DFT results

Compound  Space group  Case  Theory  Remark  E_f [eV per atom]
MoWCoNi2Si4  C2, No. 5  C2 ordering, 0% unlike pairs  DFT (PBEsol)  -  -0.16
ordered Si0.5Sn0.5  P63/mmc, No. 194  -  MACE-MPA-0 (machine-learned potential)  -  0.40
Sc5OsPd4  P4/mmm, No. 123  -  DFT (PBEsol)  -  -0.82
KBa2BiO5  Immm, No. 71  -  DFT (LDA)  doubtful: it includes the strain energy of another functional's geometry  -2.22
Lu2Co3NiSi4  Ibam, No. 72  Ibam ordering, 50% unlike pairs  BEEF-vdW  doubtful: it includes the strain energy of another functional's geometry  -0.75
Ba3Mg2Cu2Sb4  P-3m1, No. 164  -  hybrid DFT (HSE06)  -  -0.90
YSc2In2N5  C2/c, No. 15  -  MACE-MPA-0 (machine-learned potential)  -  -1.01
Ca8Co  Fm-3m, No. 225  -  PET-OMat-S (machine-learned potential)  -  0.06
Zr2Ta3NbN2  P4mm  -  hybrid DFT (HSE06)  doubtful: it includes the strain energy of another functional's geometry  -0.92
ordered In0.2Sc0.8N  R-3m, No. 166  -  PET-OMat-S (machine-learned potential)  -  -1.51
Co8NiAg  P3m1, No. 156  -  DFT (LDA)  doubtful: it includes the strain energy of another functional's geometry  0.14
NaIn2Cl3  Immm, No. 71  -  LAK  -  -1.49